Compound; Symmetry; System; Method; Remark; Result
h-ZrRuP; P-62m; (11-21) surface; RPBE; -; RPBE E_ads(N2, molecular) -0.31 eV
B2 NiGa; Pm-3m; element: Ni, temperature: 1200, vacancies: 2; PET-MAD, by classical dynamics; an upper limit; log10 of the Ni tracer diffusion coefficient (or its upper bound) at 1200 K with 2% Ni vacancies, from MD with a universal interatomic potential -8.44 cm²/s
TiC/HfO2 (2.1 nm)/SiO2 (0.5 nm) gate stack with 3 vacancies in the oxygen plane, 4 vacancies in the contact plane and 1 O in the second plane; -; -; r2SCAN; -; "V_GS(th) 0.762 V; log₁₀ of the leakage current density through the gate stack -7.58 A/cm²; effective work function (EWF) 4.96 eV"
NaO6TeV; No. 113; -; r2SCAN+U; -; enthalpy of formation -1.73 eV atom⁻¹
Ba2CsSn6; No. 164; -; GGA-PBE; -; calculated band gap E_g 0.00 eV
Ba4ClNTe2; No. 99; -; r2SCAN+rVV10; -; enthalpy of formation -1.76 eV atom⁻¹
F2SSn2; No. 164; -; r²SCAN; -; "calculated density 5.14 g/cm³; E_coh 3.72 eV atom⁻¹"
AuPdZr; No. 107; (110) facet; RPBE; -; E_ads(H) from RPBE -0.14 eV
vacancy-ordered double perovskite potassium hexachlorohafnate; -; -; r2SCAN+rVV10; -; "STH binding energy 0.96 eV; hole polaron level depth (ε_pol − E_VBM) 2.83 eV"
10^20.54 cm⁻³ Nb-doped WSe2 from growth at 1100 °C and anion share 0.6; -; -; HSE06 defect energies in mass action; an upper limit; compensating charge density (log10 of the value in cm⁻³) 12
ScSi2V2Zr; No. 99; -; r²SCAN; -; enthalpy of formation -0.73 eV atom⁻¹
Bi2Rh4Ti5; No. 139; -; r2SCAN+rVV10; -; enthalpy of formation -0.58 eV atom⁻¹
Li8HgCd3Cl16; C2/m; -; r2SCAN+rVV10; -; "calculated density 3.23 g/cm³; ΔE vs. competing phases 50 meV/atom; E_coh 3.10 eV atom⁻¹"
Al2MgS2Se2; No. 166; -; r2SCAN+rVV10; -; enthalpy of formation -1.17 eV atom⁻¹
AsBaCa; No. 139; -; r2SCAN+rVV10; -; volume 32.0 Å3/atom
RbCu2Si; R-3m; -; r2SCAN+rVV10; -; volume 22.5 Å3/atom
KNiSn3; I4mm; (103) surface, no spin; r2SCAN+rVV10; -; surface energy per unit area 0.71 J/m^2
1160 °C-grown Si with 10^17.25/cm³ In doping; -; -; HSE (25% exact exchange in Si, 33% in Ge) defect energies with mass action; -; log₁₀ of the hole density in cm⁻³ 16.87
C: diamond with 1 N, 2 Si and 1 H added, and 4 C removed, in charge state −1, structure d69789; -; -; PBEsol; -; E_rel (start = 0) 1.32 eV
Ac3Al3O9H; P1; no spin; r²SCAN; -; enthalpy of formation -3.12 eV atom⁻¹
As2Se; No. 63; -; r2SCAN+D4; -; "calculated density 4.70 g/cm³; electronic density of states at the Fermi level N(E_F) 0.02 per eV per atom"
ZrO2: monoclinic ZrO2 with 3 C and 1 H added, and 2 O removed, in charge state +1, structure 61a56d; -; -; PBEsol; -; E_rel (start = 0) 0.80 eV
Sc2TeO6; P321; -; r²SCAN; -; volume 11.8 Å3/atom
AsInO6Si; No. 149; -; r²SCAN; -; calculated band gap E_g 3.41 eV